{"formula": "Y₂Ni₂Rh₅Zn", "sg": "P4/mbm", "xc": "r2SCAN", "ρ × λ (worst axis) [×10⁻¹⁶ Ω m²]": 22.1}
{"formula": "La₂RhCu", "sg": "Amm2", "xc": "r2SCAN", "elastic stiffness constant C44 [GPa]": 16.1, "elastic stiffness constant C55 [GPa]": 30.3, "elastic stiffness constant C66 [GPa]": 15.1}
{"formula": "KMnCrCl₆", "sg": "P3̄1c", "xc": "r2SCAN+U+rVV10", "convex hull distance ΔE_hull [meV atom⁻¹]": 18, "crystal density [g/cc]": 2.53}
{"formula": "YMg15", "sg": "P-6m2", "xc": "r2SCAN", "Vzz(Y) [×10²¹ V/m²]": 2.80, "Y-site field-gradient asymmetry parameter": 0.00}